low-density amorphous structure of InGaZnO4 at 5.24 grams per cubic centimetre, In atom (neighbours O at 2.09, 2.12, 2.12, 2.29 and 2.34 Å; nearest metal Zn at 3.10 Å; 2.35 Å from the defect) at an O vacancy (charge +1; the missing O was bonded to 2 In, 1 Ga and 1 Zn; nearest metals Ga at 1.8 Å, Zn at 2.3 Å, In at 2.4 Å, In at 3.1 Å and Ga at 3.7 Å)
functional: r2SCAN
remark: not checked against measurements; a learned potential made the glass; this method's Ga and In couplings were 30 to 70% too small in two measured radicals; the isotropic part lacks core polarization; this form is never the stable one in HSE06
isotropic ¹¹⁵In hyperfine coupling: 208 MHz
principal ¹¹⁵In hyperfine value (smallest in size): 203 MHz
principal ¹¹⁵In hyperfine value (middle in size): 205 MHz
principal ¹¹⁵In hyperfine value (largest in size): 216 MHz